Computed values

Ga2Al2TeSeS2, sheet by BLYP+D3(BJ) → alloy formation energy referenced to the corresponding Ga4TeSeS2 and Al4TeSeS2 sheets -30.98 meV/atom